{"formula": "perovskite ZnGeO₃", "sg": "Pnma", "xc": "r2SCAN meta-GGA", "rms vibrational amplitude of O in the a direction at 298 K [Å]": 0.072, "rms vibrational amplitude of O in the b direction at 298 K [Å]": 0.075, "rms thermal displacement of O atoms parallel to c at 298 K [Å]": 0.069}
{"formula": "stannite GaZn₂CuSe₄", "xc": "r2SCAN meta-GGA", "rms thermal displacement of Cu atoms parallel to c at 298 K [Å]": 0.127, "298 K rms displacement ⟨u_⊥c²⟩^(1/2) of copper atoms [Å]": 0.125, "rms thermal displacement of Zn atoms parallel to c at 298 K [Å]": 0.111, "298 K rms displacement ⟨u_⊥c²⟩^(1/2) of zinc atoms [Å]": 0.111, "rms thermal displacement of Ga atoms parallel to c at 298 K [Å]": 0.095, "298 K rms displacement ⟨u_⊥c²⟩^(1/2) of gallium atoms [Å]": 0.098}
{"formula": "Y₂Se₃", "sg": "Fddd", "xc": "r2SCAN+rVV10", "rms vibrational amplitude of Y in the a direction at 298 K [Å]": 0.096, "rms vibrational amplitude of Y in the b direction at 298 K [Å]": 0.092, "rms thermal displacement of Y atoms parallel to c at 298 K [Å]": 0.090, "rms vibrational amplitude of Se in the a direction at 298 K [Å]": 0.096, "rms vibrational amplitude of Se in the b direction at 298 K [Å]": 0.093, "rms thermal displacement of Se atoms parallel to c at 298 K [Å]": 0.095}
{"formula": "Ga₂TeSeS", "sg": "Cc", "xc": "r2SCAN+rVV10", "rms vibrational amplitude of Se in the a direction at 298 K [Å]": 0.102, "rms vibrational amplitude of Se in the b direction at 298 K [Å]": 0.111, "rms thermal displacement of Se atoms parallel to c at 298 K [Å]": 0.103, "rms vibrational amplitude of S in the a direction at 298 K [Å]": 0.128, "rms vibrational amplitude of S in the b direction at 298 K [Å]": 0.123, "rms thermal displacement of S atoms parallel to c at 298 K [Å]": 0.165}
{"formula": "MoVGa₂O₆", "sg": "C2/c", "xc": "r2SCAN+U", "rms vibrational amplitude of Ga in the a direction at 298 K [Å]": 0.065, "rms vibrational amplitude of Ga in the b direction at 298 K [Å]": 0.072, "rms thermal displacement of Ga atoms parallel to c at 298 K [Å]": 0.076, "rms vibrational amplitude of V in the a direction at 298 K [Å]": 0.067, "rms vibrational amplitude of V in the b direction at 298 K [Å]": 0.066, "rms thermal displacement of V atoms parallel to c at 298 K [Å]": 0.064}
{"formula": "BiCaF₆", "sg": "R3̄", "xc": "r2SCAN meta-GGA", "rms thermal displacement of Ca atoms parallel to c at 298 K [Å]": 0.115, "298 K rms displacement ⟨u_⊥c²⟩^(1/2) of calcium atoms [Å]": 0.126, "rms thermal displacement of Bi atoms parallel to c at 298 K [Å]": 0.107, "298 K rms displacement ⟨u_⊥c²⟩^(1/2) of bismuth atoms [Å]": 0.120, "rms thermal displacement of F atoms parallel to c at 298 K [Å]": 0.185, "298 K rms displacement ⟨u_⊥c²⟩^(1/2) of fluorine atoms [Å]": 0.172}
{"formula": "Bi₂SrO₆", "sg": "P3̄1m", "xc": "r2SCAN meta-GGA", "rms thermal displacement of Sr atoms parallel to c at 298 K [Å]": 0.083, "298 K rms displacement ⟨u_⊥c²⟩^(1/2) of strontium atoms [Å]": 0.100, "rms thermal displacement of Bi atoms parallel to c at 298 K [Å]": 0.093, "298 K rms displacement ⟨u_⊥c²⟩^(1/2) of bismuth atoms [Å]": 0.070, "rms thermal displacement of O atoms parallel to c at 298 K [Å]": 0.106, "298 K rms displacement ⟨u_⊥c²⟩^(1/2) of oxygen atoms [Å]": 0.100}
{"formula": "delafossite LuAgO2", "sg": "R-3m", "xc": "r2SCAN meta-GGA", "rms thermal displacement of Ag atoms parallel to c at 298 K [Å]": 0.077, "298 K rms displacement ⟨u_⊥c²⟩^(1/2) of silver atoms [Å]": 0.151, "rms thermal displacement of Lu atoms parallel to c at 298 K [Å]": 0.103, "298 K rms displacement ⟨u_⊥c²⟩^(1/2) of lutetium atoms [Å]": 0.067, "rms thermal displacement of O atoms parallel to c at 298 K [Å]": 0.082, "298 K rms displacement ⟨u_⊥c²⟩^(1/2) of oxygen atoms [Å]": 0.085}
{"formula": "C₉H₇NO₄Zn", "sg": "C2/c", "xc": "r2SCAN+rVV10", "rms vibrational amplitude of Zn in the a direction at 298 K [Å]": 0.098, "rms vibrational amplitude of Zn in the b direction at 298 K [Å]": 0.084, "rms thermal displacement of Zn atoms parallel to c at 298 K [Å]": 0.133, "rms vibrational amplitude of C in the a direction at 298 K [Å]": 0.099, "rms vibrational amplitude of C in the b direction at 298 K [Å]": 0.092, "rms thermal displacement of C atoms parallel to c at 298 K [Å]": 0.128}
{"formula": "PdHgCs₂Cl₆", "sg": "I4/mmm", "xc": "r2SCAN+rVV10", "rms thermal displacement of Cl atoms parallel to c at 298 K [Å]": 0.181, "298 K rms displacement ⟨u_⊥c²⟩^(1/2) of chlorine atoms [Å]": 0.169}
{"formula": "VCr₂O₅", "sg": "I4₁/amd", "xc": "r2SCAN+U", "rms thermal displacement of Cr atoms parallel to c at 298 K [Å]": 0.069, "298 K rms displacement ⟨u_⊥c²⟩^(1/2) of chromium atoms [Å]": 0.059, "rms thermal displacement of V atoms parallel to c at 298 K [Å]": 0.060, "298 K rms displacement ⟨u_⊥c²⟩^(1/2) of vanadium atoms [Å]": 0.057, "rms thermal displacement of O atoms parallel to c at 298 K [Å]": 0.094, "298 K rms displacement ⟨u_⊥c²⟩^(1/2) of oxygen atoms [Å]": 0.076}
{"formula": "SrGeTeO₆", "sg": "P312", "xc": "r2SCAN meta-GGA", "rms thermal displacement of O atoms parallel to c at 298 K [Å]": 0.088, "298 K rms displacement ⟨u_⊥c²⟩^(1/2) of oxygen atoms [Å]": 0.081}
{"formula": "Rb₂UO₂Cl₄·2H₂O", "sg": "P1̄", "xc": "r2SCAN meta-GGA", "rms vibrational amplitude of Cl in the a direction at 298 K [Å]": 0.240, "rms vibrational amplitude of Cl in the b direction at 298 K [Å]": 0.218, "rms thermal displacement of Cl atoms parallel to c at 298 K [Å]": 0.180}
{"formula": "V₂FeAgO₇", "sg": "P1̄", "xc": "r2SCAN+U", "rms vibrational amplitude of V in the a direction at 298 K [Å]": 0.076, "rms vibrational amplitude of V in the b direction at 298 K [Å]": 0.082, "rms thermal displacement of V atoms parallel to c at 298 K [Å]": 0.072, "rms vibrational amplitude of O in the a direction at 298 K [Å]": 0.115, "rms vibrational amplitude of O in the b direction at 298 K [Å]": 0.113, "rms thermal displacement of O atoms parallel to c at 298 K [Å]": 0.117}
{"formula": "Sm₃Si₆N₁₁", "sg": "P4bm", "xc": "r2SCAN meta-GGA", "rms thermal displacement of Sm atoms parallel to c at 298 K [Å]": 0.073, "298 K rms displacement ⟨u_⊥c²⟩^(1/2) of samarium atoms [Å]": 0.060, "rms thermal displacement of Si atoms parallel to c at 298 K [Å]": 0.053, "298 K rms displacement ⟨u_⊥c²⟩^(1/2) of silicon atoms [Å]": 0.053, "rms thermal displacement of N atoms parallel to c at 298 K [Å]": 0.066, "298 K rms displacement ⟨u_⊥c²⟩^(1/2) of nitrogen atoms [Å]": 0.070}
{"formula": "Ba₂NH", "sg": "R3̄m", "xc": "r2SCAN meta-GGA", "rms thermal displacement of Ba atoms parallel to c at 298 K [Å]": 0.112, "298 K rms displacement ⟨u_⊥c²⟩^(1/2) of barium atoms [Å]": 0.119, "rms thermal displacement of N atoms parallel to c at 298 K [Å]": 0.152, "298 K rms displacement ⟨u_⊥c²⟩^(1/2) of nitrogen atoms [Å]": 0.134, "rms thermal displacement of H atoms parallel to c at 298 K [Å]": 0.185, "298 K rms displacement ⟨u_⊥c²⟩^(1/2) of hydrogen atoms [Å]": 0.207}
{"formula": "Rb2Cd(SeO3)2", "sg": "R-3m", "xc": "r2SCAN meta-GGA", "rms thermal displacement of O atoms parallel to c at 298 K [Å]": 0.132, "298 K rms displacement ⟨u_⊥c²⟩^(1/2) of oxygen atoms [Å]": 0.126}
{"formula": "Sr₃AsN", "sg": "Pnma", "xc": "r2SCAN+rVV10", "rms vibrational amplitude of N in the a direction at 298 K [Å]": 0.092, "rms vibrational amplitude of N in the b direction at 298 K [Å]": 0.091, "rms thermal displacement of N atoms parallel to c at 298 K [Å]": 0.094}
{"formula": "KCoPO₄·H₂O", "sg": "Pc", "xc": "r2SCAN+U", "rms vibrational amplitude of H in the a direction at 298 K [Å]": 0.183, "rms vibrational amplitude of H in the b direction at 298 K [Å]": 0.173, "rms thermal displacement of H atoms parallel to c at 298 K [Å]": 0.170, "rms vibrational amplitude of P in the a direction at 298 K [Å]": 0.082, "rms vibrational amplitude of P in the b direction at 298 K [Å]": 0.083, "rms thermal displacement of P atoms parallel to c at 298 K [Å]": 0.081}
{"formula": "VTaO₄", "sg": "P2/c", "xc": "r2SCAN+U", "rms vibrational amplitude of Ta in the a direction at 298 K [Å]": 0.058, "rms vibrational amplitude of Ta in the b direction at 298 K [Å]": 0.055, "rms thermal displacement of Ta atoms parallel to c at 298 K [Å]": 0.054, "rms vibrational amplitude of V in the a direction at 298 K [Å]": 0.059, "rms vibrational amplitude of V in the b direction at 298 K [Å]": 0.061, "rms thermal displacement of V atoms parallel to c at 298 K [Å]": 0.057}
{"formula": "MgRa₂Cl₆", "sg": "P2₁/c", "xc": "r2SCAN+rVV10", "rms vibrational amplitude of Ra in the a direction at 298 K [Å]": 0.143, "rms vibrational amplitude of Ra in the b direction at 298 K [Å]": 0.149, "rms thermal displacement of Ra atoms parallel to c at 298 K [Å]": 0.134, "rms vibrational amplitude of Mg in the a direction at 298 K [Å]": 0.120, "rms vibrational amplitude of Mg in the b direction at 298 K [Å]": 0.121, "rms thermal displacement of Mg atoms parallel to c at 298 K [Å]": 0.119}
{"formula": "ScPSe₂S₂", "sg": "P1̄", "xc": "r2SCAN+rVV10", "rms vibrational amplitude of Se in the a direction at 298 K [Å]": 0.114, "rms vibrational amplitude of Se in the b direction at 298 K [Å]": 0.131, "rms thermal displacement of Se atoms parallel to c at 298 K [Å]": 0.127, "rms vibrational amplitude of S in the a direction at 298 K [Å]": 0.106, "rms vibrational amplitude of S in the b direction at 298 K [Å]": 0.112, "rms thermal displacement of S atoms parallel to c at 298 K [Å]": 0.151}
{"formula": "RhAsP", "sg": "P2₁/c", "xc": "r2SCAN meta-GGA", "rms vibrational amplitude of P in the a direction at 298 K [Å]": 0.061, "rms vibrational amplitude of P in the b direction at 298 K [Å]": 0.059, "rms thermal displacement of P atoms parallel to c at 298 K [Å]": 0.060}
{"formula": "K₃CuC₄N₄", "sg": "R3c", "xc": "r2SCAN meta-GGA", "rms thermal displacement of N atoms parallel to c at 298 K [Å]": 0.183, "298 K rms displacement ⟨u_⊥c²⟩^(1/2) of nitrogen atoms [Å]": 0.199}